Computed values

Pr-doped, O-deficient tetragonal ZrO2 (P42/nmc) with Pr on 18.8% of cation sites and compensating vacancies on 4.69% of O sites, 0 GPa, Zr26Pr6O61 quasirandom supercell, single configuration / r²SCAN+rVV10 (remark: not checked against measurements; the tetragonal cell is distorted, and is tetragonal only on average; nearer to cubic than to tetragonal) / smallest of the three pseudocubic lattice parameters: 5.186 angstrom / b_pc (a_pc ≤ b_pc ≤ c_pc): 5.194 angstrom / longest edge of the pseudocubic cell: 5.209 angstrom
polar orthorhombic (Pca21) ZrO2 with Er on 6.25% of the cation sites and compensating vacancies on 1.56% of the O sites, clamped to the polar phase's (111) plane at +2% biaxial strain, in its own lowest orientation, one quasi-random Zr30Er2O63 cell / r²SCAN (remark: not checked against measurements) / smallest of the three pseudocubic lattice parameters: 5.129 angstrom / b_pc (a_pc ≤ b_pc ≤ c_pc): 5.155 angstrom / longest edge of the pseudocubic cell: 5.335 angstrom
polar orthorhombic Hf0.5Zr0.5O2 (space group 29) with cation-site Ba at 6.25% and compensating O vacancies on 3.12% of the O sublattice, polar-phase (001) in-plane lattice, ε_∥ = 0%, this phase in its lowest-energy epitaxial orientation, single quasirandom Hf15Zr15Ba2O62 supercell / r²SCAN+rVV10 (remark: not checked against measurements) / smallest of the three pseudocubic lattice parameters: 5.035 angstrom / b_pc (a_pc ≤ b_pc ≤ c_pc): 5.121 angstrom / longest edge of the pseudocubic cell: 5.297 angstrom
antipolar orthorhombic (Pbca) Hf0.5Zr0.5O2 with Ge on 3.12% of the cation sites and Ce on 3.12% of the cation sites, stress-free, one quasi-random Hf15Zr15GeCeO64 cell / PBEsol (remark: not checked against measurements) / smallest of the three pseudocubic lattice parameters: 5.016 angstrom / b_pc (a_pc ≤ b_pc ≤ c_pc): 5.064 angstrom / longest edge of the pseudocubic cell: 5.230 angstrom
monoclinic (P21/c) HfO2 with Al on 3.12% of the cation sites and H on 1.56% of the anion sites, stress-free, one quasi-random Hf31AlO63H cell / PBEsol (remark: not checked against measurements) / smallest of the three pseudocubic lattice parameters: 5.094 angstrom / b_pc (a_pc ≤ b_pc ≤ c_pc): 5.160 angstrom / longest edge of the pseudocubic cell: 5.276 angstrom
P21/c monoclinic phase of Hf0.5Zr0.5O2 with Si dopants on 6.25% of cation sites and Ce co-dopants on 6.25%, 0 GPa, Hf14Zr14Si2Ce2O64 quasirandom supercell, single configuration / LDA (remark: not checked against measurements; the monoclinic phase is strongly distorted) / smallest of the three pseudocubic lattice parameters: 5.085 angstrom / b_pc (a_pc ≤ b_pc ≤ c_pc): 5.100 angstrom / longest edge of the pseudocubic cell: 5.312 angstrom
polar orthorhombic ZrO2 (space group Pca2_1) with 6.25% of the cations replaced by La and 6.25% by Ta, polar-phase (001) in-plane lattice, ε_∥ = +2%, this phase in its lowest-energy epitaxial orientation, single quasirandom Zr28La2Ta2O64 supercell / r²SCAN+rVV10 (remark: not checked against measurements) / smallest of the three pseudocubic lattice parameters: 5.036 angstrom / b_pc (a_pc ≤ b_pc ≤ c_pc): 5.199 angstrom / longest edge of the pseudocubic cell: 5.396 angstrom
non-polar orthorhombic (Pbcn) HfO2 with Se on 3.12% of the anion sites, unstrained Hf32O62Se2 supercell / r²SCAN+rVV10 (remark: not checked against measurements) / smallest of the three pseudocubic lattice parameters: 4.962 angstrom / b_pc (a_pc ≤ b_pc ≤ c_pc): 5.229 angstrom / longest edge of the pseudocubic cell: 5.726 angstrom
antipolar o-HfO2 (Pbca) with 6.25% Sc cation substitution compensated by 1.56% vacancies on the O sublattice, polar-phase (111) in-plane lattice, ε_∥ = +3%, this phase in its lowest-energy epitaxial orientation, single quasirandom Hf30Sc2O63 supercell / LDA (remark: not checked against measurements) / smallest of the three pseudocubic lattice parameters: 5.029 angstrom / b_pc (a_pc ≤ b_pc ≤ c_pc): 5.058 angstrom / longest edge of the pseudocubic cell: 5.243 angstrom
N-doped antipolar Pbca Hf0.5Zr0.5O2 (3.12% of anion sites) with charge-compensating vacancies on 1.56% of the O sites, polar-phase (001) in-plane lattice, ε_∥ = -2%, this phase in its lowest-energy epitaxial orientation, single quasirandom Hf16Zr16O61N2 supercell / r²SCAN+rVV10 (remark: not checked against measurements) / smallest of the three pseudocubic lattice parameters: 4.941 angstrom / b_pc (a_pc ≤ b_pc ≤ c_pc): 5.143 angstrom / longest edge of the pseudocubic cell: 5.252 angstrom
La/V co-doped tetragonal HfO2 (P42/nmc) with 9.38% La and 9.38% V on the cation sites, 0 GPa, Hf26La3V3O64 quasirandom supercell, single configuration / PBEsol (remark: not checked against measurements; the tetragonal cell is distorted, and is tetragonal only on average) / smallest of the three pseudocubic lattice parameters: 5.103 angstrom / b_pc (a_pc ≤ b_pc ≤ c_pc): 5.131 angstrom / longest edge of the pseudocubic cell: 5.199 angstrom
tetragonal (P42/nmc) Hf0.5Zr0.5O2 with Al on 6.25% of the cation sites and P on 6.25% of the cation sites, stress-free, one quasi-random Hf14Zr14Al2P2O64 cell / r²SCAN+rVV10 (remark: not checked against measurements; the tetragonal cell is distorted, and is tetragonal only on average) / smallest of the three pseudocubic lattice parameters: 5.032 angstrom / b_pc (a_pc ≤ b_pc ≤ c_pc): 5.061 angstrom / longest edge of the pseudocubic cell: 5.197 angstrom
orthorhombic Pca2₁ ZrO2, film constrained in plane to the (011) net of the polar phase, biaxially strained by -2%, in its own energetically favored orientation / r²SCAN+rVV10 (remark: not checked against measurements) / smallest of the three pseudocubic lattice parameters: 5.068 angstrom / b_pc (a_pc ≤ b_pc ≤ c_pc): 5.072 angstrom / longest edge of the pseudocubic cell: 5.165 angstrom
orthorhombic Pbca (antipolar) Hf0.5Zr0.5O2 doped with Sr at a 3.12% cation-site fraction and O-deficient through 1.56% compensating and 1.56% uncompensated O-site vacancies, 0 GPa, Zr16Hf15SrO62 quasirandom supercell, single configuration / r²SCAN (remark: not checked against measurements) / smallest of the three pseudocubic lattice parameters: 5.034 angstrom / b_pc (a_pc ≤ b_pc ≤ c_pc): 5.108 angstrom / longest edge of the pseudocubic cell: 5.263 angstrom
antipolar Pbca phase of Hf0.5Zr0.5O2 with 12.5% Ti substitution on the cation sublattice, polar-phase (111) in-plane lattice, ε_∥ = -2%, this phase in its lowest-energy epitaxial orientation, single quasirandom Hf14Zr14Ti4O64 supercell / r²SCAN+rVV10 (remark: not checked against measurements) / smallest of the three pseudocubic lattice parameters: 4.940 angstrom / b_pc (a_pc ≤ b_pc ≤ c_pc): 4.999 angstrom / longest edge of the pseudocubic cell: 5.176 angstrom
barium and niobium co-doped ZrO2, antipolar orthorhombic phase (Pbca), at 6.25% and 12.5% of cation sites, respectively, 0 GPa, Zr26Nb4Ba2O64 quasirandom supercell, single configuration / r²SCAN+rVV10 (remark: not checked against measurements) / smallest of the three pseudocubic lattice parameters: 5.060 angstrom / b_pc (a_pc ≤ b_pc ≤ c_pc): 5.116 angstrom / longest edge of the pseudocubic cell: 5.291 angstrom
antipolar o-Hf0.5Zr0.5O2 (Pbca) with 18.8% Ho cation substitution compensated by 4.69% vacancies on the O sublattice, 0 GPa, Hf13Zr13Ho6O61 quasirandom supercell, single configuration / r²SCAN+rVV10 (remark: not checked against measurements; the antipolar phase is strongly distorted; a more distorted form of the stress-free antipolar phase is lower) / smallest of the three pseudocubic lattice parameters: 5.098 angstrom / b_pc (a_pc ≤ b_pc ≤ c_pc): 5.144 angstrom / longest edge of the pseudocubic cell: 5.219 angstrom
antipolar o-HfO2 (Pbca) with 6.25% Nd cation substitution compensated by 1.56% vacancies on the O sublattice, polar-phase (111) in-plane lattice, ε_∥ = +2%, this phase in its lowest-energy epitaxial orientation, single quasirandom Hf30Nd2O63 supercell / r²SCAN (remark: not checked against measurements) / smallest of the three pseudocubic lattice parameters: 5.104 angstrom / b_pc (a_pc ≤ b_pc ≤ c_pc): 5.120 angstrom / longest edge of the pseudocubic cell: 5.294 angstrom
scandium and vanadium co-doped o-HfO2 (Pbcn), dopant contents 3.12% Sc and 3.12% V of cation sites, 0 GPa, Hf30ScVO64 quasirandom supercell, single configuration / r²SCAN (remark: not checked against measurements) / smallest of the three pseudocubic lattice parameters: 4.891 angstrom / b_pc (a_pc ≤ b_pc ≤ c_pc): 5.204 angstrom / longest edge of the pseudocubic cell: 5.733 angstrom
P21/c monoclinic phase of HfO2 with La dopants on 6.25% of cation sites and W co-dopants on 3.12%, 0 GPa, Hf29La2WO64 quasirandom supercell, single configuration / HSE06 (remark: not checked against measurements) / smallest of the three pseudocubic lattice parameters: 5.166 angstrom / b_pc (a_pc ≤ b_pc ≤ c_pc): 5.196 angstrom / longest edge of the pseudocubic cell: 5.352 angstrom